Simulation summary

Within r2SCAN, tantalum oxide nitride (space group Pca2_1) is found to have a rigidity modulus of 130 GPa and an E-modulus of 338 GPa.
Within r²SCAN+rVV10, Cs2ZnSi2As4 (space group P4_2/mcm) is found to have an atomic volume of 26.3 Å³ per atom.
HBO (space group R32) was studied in r2SCAN, where its atomic volume equals 13.9 Å³ per atom.
Ra2VSi2O7Cl (space group P4bm) was studied in r²SCAN+U, where its computed band gap equals 2.12 eV.